DFT results

With r2SCAN, we obtain for HfTaC2 (Pmmn) a density of states within about 0.2 eV of the Fermi level of 0.252 states/eV per atom. Calculations on Mg2LaZn2 (I4/mmm, tetragonal) (biaxial ε_∥ = -1%, (110) plane) with r2SCAN yield a density of states within about 0.2 eV of the Fermi level of 0.790 states/eV per atom, an energy relative to the unstrained cell of 1.461 meV/atom and a mean in-plane stress, positive in tension of -1.023 GPa. Calculations on VNi2Sn (Fm-3m, cubic) (at the lattice parameters of NbNi2Sn) with r2SCAN yield a density of states within about 0.2 eV of the Fermi level of 1.037 states/eV per atom, a mean Fermi velocity of 2.359 10⁵ m/s, a spin polarisation near the Fermi level of 39.42 % and a largest spin moment on one atom of 1.977 μB. Calculations on Ca3Pd2 (Immm, orthorhombic) (at the lattice parameters of Ca3Ag2) with HISS yield a density of states within about 0.2 eV of the Fermi level of 0.484 states/eV per atom. Calculations on Ti2RuCu (Fm-3m, cubic) with BEEF-vdW yield a density of states within about 0.2 eV of the Fermi level of 0.857 states/eV per atom, a mean Fermi velocity of 2.937 10⁵ m/s, a shear modulus (Hill average) of 41.65 GPa, a Young's modulus (Hill average) of 115.2 GPa, an elastic constant C11 of 187.3 GPa and an elastic constant C12 of 152.4 GPa. With HSEsol+SOC, we obtain for Ni2Ag5 (C2/m, monoclinic) a density of states within about 0.2 eV of the Fermi level of 0.297 states/eV per atom. Calculations on Ag2SnGeTe4 (Fmm2) with PBEsol yield a density of states within about 0.2 eV of the Fermi level of 0.126 states/eV per atom, a shear modulus (Hill average) of 11.88 GPa, a Young's modulus (Hill average) of 31.98 GPa, a Poisson's ratio (Hill average) of 0.346, a longitudinal speed of sound in a polycrystal of 2.882 km/s and a transverse speed of sound in a polycrystal of 1.398 km/s. With HSE12, we obtain for CaCu2Al (R-3m, rhombohedral) a density of states within about 0.2 eV of the Fermi level of 0.325 states/eV per atom and a mean Fermi velocity of 9.529 10⁵ m/s. Calculations on Fe5Ni (P4/mmm, tetragonal) (+3% uniaxial deformation along [001], cell otherwise fixed) with HSE06 (remark: not the ground state) yield a density of states within about 0.2 eV of the Fermi level of 0.402 states/eV per atom, a spin polarisation near the Fermi level of -40.08 %, a largest spin moment on one atom of 3.256 μB, an energy relative to the unstrained cell of 7.121 meV/atom and a uniaxial stress, positive in tension of 6.068 GPa. With TPSS, we obtain for AlTiTa (P4/nmm, tetragonal) (at the lattice parameters of MgTiTa) a density of states within about 0.2 eV of the Fermi level of 1.159 states/eV per atom. With PBEsol, we obtain for MgZr2Sn (P4/mmm) a density of states within about 0.2 eV of the Fermi level of 0.793 states/eV per atom, a mean Fermi velocity of 4.129 10⁵ m/s, a shear modulus (Hill average) of 47.61 GPa, a Young's modulus (Hill average) of 122.1 GPa, an elastic constant C11 of 128.9 GPa and an elastic constant C12 of 76.16 GPa. Experimentally, unstrained Fe3Si (DO3, Fm-3m) has an ordered moment of 2.23 μB (for Fe, D site, 8 nearest Fe neighbours, neutron diffraction). With PBEsol, we obtain for gupeiite (triiron silicide) (uniaxially strained by -1.6% along [001]) a density of states within about 0.2 eV of the Fermi level of 0.914 states/eV per atom, a mean Fermi velocity of 2.041 10⁵ m/s, a spin polarisation near the Fermi level of 15.55 %, a largest spin moment on one atom of 2.477 μB, an energy relative to the unstrained cell of 1.579 meV/atom and a uniaxial stress, positive in tension of -2.916 GPa. Calculations on Ti2Co3Al (P4/mmm) with MS-PBEl yield a density of states within about 0.2 eV of the Fermi level of 0.379 states/eV per atom, a spin polarisation near the Fermi level of 76.71 % and a largest spin moment on one atom of 1.256 μB. Calculations on Cu2Ta3 (P-3m1, trigonal) with LDA yield a density of states within about 0.2 eV of the Fermi level of 0.709 states/eV per atom. With HSEsol, we obtain for Ba2AuCu (R3m, rhombohedral) (uniaxially strained by -2.4% along [1-100]) a density of states within about 0.2 eV of the Fermi level of 0.525 states/eV per atom, a mean Fermi velocity of 3.647 10⁵ m/s, an energy relative to the unstrained cell of 2.622 meV/atom and a uniaxial stress, positive in tension of -0.868 GPa. Calculations on TiGeTe (P4/nmm, tetragonal) (at the lattice parameters of HfGeTe) with LDA yield a density of states within about 0.2 eV of the Fermi level of 0.437 states/eV per atom. With r2SCAN+SOC, we obtain for La2Rh3Ge (R-3m, rhombohedral) a density of states within about 0.2 eV of the Fermi level of 0.474 states/eV per atom. Calculations on In4S3 (R-3m) with optB86b-vdW (remark: doubtful) yield a density of states within about 0.2 eV of the Fermi level of 0.395 states/eV per atom. Calculations on Pd3TeS2Se3 (P3m1, trigonal) with HSE06+D3(BJ) yield a density of states within about 0.2 eV of the Fermi level of 0.324 states/eV per atom. With optB88-vdW, we obtain for VRe2 (I4/mmm, tetragonal) a density of states within about 0.2 eV of the Fermi level of 0.761 states/eV per atom and a mean Fermi velocity of 5.761 10⁵ m/s. With HSE06, we obtain for YGa2Ge2 (P-3m1) a density of states within about 0.2 eV of the Fermi level of 0.229 states/eV per atom. With HISS, we obtain for WRuAl2 (P4/mmm, tetragonal) a density of states within about 0.2 eV of the Fermi level of 0.500 states/eV per atom and a mean Fermi velocity of 6.331 10⁵ m/s. Calculations on VMnIn (I4mm, tetragonal) with LDA yield a density of states within about 0.2 eV of the Fermi level of 1.106 states/eV per atom and a mean Fermi velocity of 1.952 10⁵ m/s. Calculations on LaSc2Ga2 (I4/mmm) with PBEsol yield a density of states within about 0.2 eV of the Fermi level of 0.868 states/eV per atom, a shear modulus (Hill average) of 37.11 GPa, a Young's modulus (Hill average) of 94.20 GPa, an elastic constant C11 of 91.68 GPa, an elastic constant C12 of 57.41 GPa and an elastic constant C13 of 47.44 GPa.